Simulation summary

r2SCAN run on Mg3La4Ge (magnesium lanthanum germanide) (P4/mmm, tetragonal), +1.5% biaxial strain in the (110) plane, other dimensions held finished: density of states within about 0.2 eV of the Fermi level = 0.958 states/eV per atom, energy relative to the unstrained cell = 3.850 meV/atom, mean in-plane stress, positive in tension = 1.348 GPa
r2SCAN run on HfCo3B2 (P6/mmm) finished: density of states within about 0.2 eV of the Fermi level = 0.402 states/eV per atom
HISS run on TaV7 (I4/mmm), at 12 GPa finished: density of states within about 0.2 eV of the Fermi level = 1.125 states/eV per atom
optB86b-vdW run on CaTiN2 (calcium titanium nitride) (I4_1/amd, tetragonal) finished: density of states within about 0.2 eV of the Fermi level = 0.051 states/eV per atom
LDA run on A15 Ti3Ir, +2% uniaxial strain along [001], other dimensions held finished: density of states within about 0.2 eV of the Fermi level = 1.366 states/eV per atom, energy relative to the unstrained cell = 3.609 meV/atom, uniaxial stress, positive in tension = 4.174 GPa
PBEsol run on Sc2Ir3Pb2 intermetallic (R3m, rhombohedral) finished: density of states within about 0.2 eV of the Fermi level = 0.356 states/eV per atom
SOGGA run on NbMnFe intermetallic (Imma, orthorhombic) finished: density of states within about 0.2 eV of the Fermi level = 1.302 states/eV per atom
HSE06 run on SnMo2Se4Te2 (P3m1) finished: density of states within about 0.2 eV of the Fermi level = 0.114 states/eV per atom
PBEsol run on W (Im-3m), -0.5% uniaxial strain along [110] finished: density of states within about 0.2 eV of the Fermi level = 0.460 states/eV per atom, mean Fermi velocity = 8.074 10⁵ m/s, energy relative to the unstrained cell = 0.619 meV/atom, uniaxial stress, positive in tension = -2.141 GPa
r2SCAN run on Sc5SiSeS3 (Cm), -2.4% biaxial strain in the (010) plane finished: density of states within about 0.2 eV of the Fermi level = 0.402 states/eV per atom, mean in-plane stress, positive in tension = -6.558 GPa
r2SCAN run on TaGeAs (P4/nmm) finished: density of states within about 0.2 eV of the Fermi level = 0.240 states/eV per atom
WC run on V2Pt3 intermetallic (Cmcm, orthorhombic) finished: density of states within about 0.2 eV of the Fermi level = 1.014 states/eV per atom
vdW-DF2 run on Zr2B3 (zirconium boride) (Cmcm, orthorhombic), +2% uniaxial strain along [001] finished: density of states within about 0.2 eV of the Fermi level = 0.385 states/eV per atom
PBEsol run on Li7Ag2 intermetallic (P-31m, trigonal) finished: density of states within about 0.2 eV of the Fermi level = 0.368 states/eV per atom
LDA run on vanadium(III) bromide (C2/m, monoclinic), on the lattice of VCl3 finished: density of states within about 0.2 eV of the Fermi level = 0.702 states/eV per atom, spin polarisation near the Fermi level = 99.03 %, largest spin moment on one atom = 2.057 μB
LDA (VWN) run on Ag5Cu3 (P2/m), +1.6% biaxial strain in the (001) plane finished: density of states within about 0.2 eV of the Fermi level = 0.314 states/eV per atom
r2SCAN run on VPt3 intermetallic (P6_3/mmc, hexagonal), spins ferromagnetic finished: density of states within about 0.2 eV of the Fermi level = 0.880 states/eV per atom, spin polarisation near the Fermi level = 50.83 %, largest spin moment on one atom = 1.224 μB [observed: VPt3 (phase not stated): ordered moment = 1 μB (for V, 1.7 K, atomically ordered)]
r2SCAN+SOC run on TaVSi2As2 (P4mm), +2.4% biaxial strain in the (110) plane finished: density of states within about 0.2 eV of the Fermi level = 0.231 states/eV per atom
r2SCAN run on HfIrGa5 intermetallic (P4/mmm, tetragonal) finished: density of states within about 0.2 eV of the Fermi level = 0.342 states/eV per atom
r2SCAN+rVV10 run on CoPtNiSi3 (Pmm2), -3.6% uniaxial strain along [100], other dimensions held finished: density of states within about 0.2 eV of the Fermi level = 0.499 states/eV per atom, energy relative to the unstrained cell = 12.29 meV/atom, uniaxial stress, positive in tension = -8.223 GPa
r2SCAN run on AgCo4 intermetallic (I4/m, tetragonal) finished: density of states within about 0.2 eV of the Fermi level = 0.783 states/eV per atom, spin polarisation near the Fermi level = -68.70 %, largest spin moment on one atom = 1.888 μB
r2SCAN run on MnNi2 intermetallic (Cm, monoclinic) finished: density of states within about 0.2 eV of the Fermi level = 0.849 states/eV per atom, spin polarisation near the Fermi level = -23.13 %, largest spin moment on one atom = 3.706 μB
WC run on Zr2GeAs3 (P-4m2) finished: density of states within about 0.2 eV of the Fermi level = 0.329 states/eV per atom
TASK run on ordered In0.75Ga0.25P (R-3m, rhombohedral), at 3 GPa (remark: doubtful) finished: density of states within about 0.2 eV of the Fermi level = 0.416 states/eV per atom